Calculated properties

wurtzite AlN (space group P63mc), C on Al's site, in its lowest form at each charge / HSE06 (remark: not checked against measurements) / defect level E(+1/0) − E_v, hydrostatic strain with ΔV/V₀ = +1.5% 3.805 eV / defect level E(+1/0) − E_v, (001) biaxial strain of +2% 3.352 eV / (+1/0) charge transition level above the VBM at -1% strain under uniaxial stress along [100], most favorable defect orientation 3.944 eV / (+1/0) charge transition level above the VBM at +1% strain under uniaxial stress along [100], most favorable defect orientation 3.781 eV